DFT results

[r²SCAN] CaRhIrO₆ (P-31c): V/N = 12.7 Å^3/atom
[r2SCAN+rVV10] PuCBr (C2/m): V/N = 21.7 Å^3/atom
[r²SCAN] Ru2OF5 (P3121): V/N = 12.1 Å^3/atom
[r2SCAN+rVV10] InTe₃ (Cmcm): V/N = 30.7 Å^3/atom
[r²SCAN] LaPt₂GaAl (P4/nmm): V/N = 19.5 Å^3/atom
[r2SCAN+rVV10] BaCuAs (P2₁3): V/N = 24.6 Å^3/atom
[r²SCAN] Mg₃Rh₇P₄ (C2/m): V/N = 14.5 Å^3/atom
[r²SCAN] CaMg₄Cu₂ (Cmmm): V/N = 21.1 Å^3/atom
[r²SCAN] TlV₂O₆ (C2/m): V/N = 14.5 Å^3/atom
[r2SCAN+rVV10] MgTlBi (Pnma): V/N = 29.6 Å^3/atom
[r²SCAN] Ba₈La (I4/mmm): V/N = 62.7 Å^3/atom
[r²SCAN] WMnB (C2/m): V/N = 11.1 Å^3/atom